Calculated properties

r²SCAN gives Ga3ZnIr4 in R-3m, rhombohedral a volume of 13.7 Å³/atom.